Simulation summary

formula	symmetry	case	theory	defect formation energy [eV]
InSiO2(AsO4)	C2	neutral O vacancy, O-rich	hybrid DFT (HSE06)	2.22